Calculations on AgNi3PdSn (#160) with r²SCAN yield a density ρ of 9.904 g/cm^3, an avg. NN distance rNN of 2.553 angstrom, a cell length a of 4.760 angstrom, a unit-cell parameter c of 13.05 angstrom, a mean bond length at the Ni site for 6-fold coordination of 2.444 angstrom and a mean bond length at the Pd site for 6-fold coordination of 2.573 angstrom.
Calculations on PdAu4SnAs2 (#71) with PBEsol yield a density ρ of 12.81 g/cm^3, an avg. NN distance rNN of 2.660 angstrom, a cell length a of 4.172 angstrom, a lattice parameter b of 5.642 angstrom, a unit-cell parameter c of 12.81 angstrom and a mean bond length at the Au site for 9-fold coordination of 2.840 angstrom.
With r²SCAN, we obtain for CuNbO3 (#148) a density ρ of 5.973 g/cm^3, an avg. NN distance rNN of 1.949 angstrom, a cell length a of 5.258 angstrom and a unit-cell parameter c of 14.24 angstrom.
With HSE06, we obtain for SnGe2SiSeS7 (#1) a density ρ of 3.183 g/cm^3, an avg. NN distance rNN of 2.211 angstrom, a cell length a of 5.784 angstrom, a lattice parameter b of 5.840 angstrom, a unit-cell parameter c of 9.198 angstrom and a mean bond length at the Se site for 2-fold coordination of 2.323 angstrom.